DFT results

ReCo2 (Fd-3m) was studied in r²SCAN, where its crystallographic density D_x equals 14.20 g/cm^3, its E_coh per atom equals 5.59 eV atom⁻¹ and its D(E_F) equals 0.707 per eV per atom. RuRh2PtAl4 (I4/mmm, no. 139) was studied in r²SCAN, where its crystallographic density D_x equals 9.46 g/cm^3, its energy relative to the most stable decomposition products equals 22 meV per atom, its E_coh per atom equals 5.73 eV atom⁻¹ and its D(E_F) equals 0.24 per eV per atom. Within r²SCAN, Na4Ta5W4H12 (I4/mmm, no. 139) is found to have a crystallographic density D_x of 10.57 g/cm^3, an E_coh per atom of 4.31 eV atom⁻¹ and a D(E_F) of 0.132 per eV per atom. TlHgBr3 (Pnma) was studied in r2SCAN+rVV10, where its crystallographic density D_x equals 7.00 g/cm^3, its energy relative to the most stable decomposition products equals -6 meV per atom and its E_coh per atom equals 2.23 eV atom⁻¹. Li3AsF6 (C2/m) was studied in r²SCAN, where its crystallographic density D_x equals 3.04 g/cm^3, its energy relative to the most stable decomposition products equals 43 meV per atom and its E_coh per atom equals 4.06 eV atom⁻¹. UTiO4 (C2/c, no. 15) was studied in r²SCAN, where its crystallographic density D_x equals 8.00 g/cm^3, its energy relative to the most stable decomposition products equals 56 meV per atom and its E_coh per atom equals 7.04 eV atom⁻¹. Ba3Bi2Te2S4 (R-3m, no. 166) was studied in r2SCAN+rVV10, where its crystallographic density D_x equals 5.67 g/cm^3, its energy relative to the most stable decomposition products equals 30 meV per atom and its E_coh per atom equals 4.11 eV atom⁻¹. Within PBE, HfNbMo (P4122) is found to have a crystallographic density D_x of 10.72 g/cm^3, an E_coh per atom of 6.66 eV atom⁻¹ and a D(E_F) of 0.97 per eV per atom.